Computed values

TiNbN2 (P4/mmm), -1% uniaxial strain along [100]
functional: DFT (PBE)
lattice constant c: 4.329 Å
density: 6.867 g/cm³
mean distance to the nearest neighbour: 2.164 Å
shortest distance from Nb to its first shell of neighbours: 2.164 Å
longest distance from Nb to its first shell of neighbours: 2.171 Å
mean transverse strain: 0.337 %

CuFePCl (Pmm2)
functional: PBE+D3(BJ)
volume: 17.6 Å³ per atom

LuNbO4 (lutetium orthoniobate) (P-4m2)
functional: DFT (PBE)
volume: 11.5 Å³ per atom

Fe2PCl (P4mm), on the lattice of Mn2PCl
functional: DFT (LDA)
net magnetic moment: 0.00 μB per atom

Li2BaTa2O7 (I4/mmm), -1.5% uniaxial strain along [110]
functional: DFT (r2SCAN)
lattice constant a: 3.972 Å
lattice constant c: 18.27 Å
density: 7.205 g/cm³
mean distance to the nearest neighbour: 2.042 Å
shortest distance from Ta to its first shell of neighbours: 1.866 Å
longest distance from Ta to its first shell of neighbours: 2.174 Å

YVAl6 (Cmcm), Amm2 order with 100% unlike pairs
functional: DFT (PBE)
remark: doubtful: it includes the strain energy of another functional's geometry
energy relative to the I4mm order: 53.14 meV/atom

ScAlN2 (P-3m1)
functional: rSCAN
calculated smallest direct gap: 1.781 eV

WTa3Se4Te4 (P3m1)
functional: rVV10
volume: 25.2 Å³ per atom

NiCu2Zn (P4/mmm), +0.8% uniaxial strain along [110]
functional: CHGNet 0.3.0 (machine-learned potential)
energy relative to the unstrained cell: 0.295 meV/atom
uniaxial stress, positive in tension: 0.951 GPa

PtNiGeSi (Pm)
functional: PET-OMat-S (machine-learned potential)
lowest optical phonon at the zone centre (negative if imaginary): 62.63 cm⁻¹

RuCo2NiSi8 (R3m), at 2.5 GPa
functional: DFT (r2SCAN)
volume: 13.0 Å³ per atom

TiW (Cmmm)
functional: CHGNet 0.3.0 (machine-learned potential)
lowest optical phonon at the zone centre (negative if imaginary): 104.1 cm⁻¹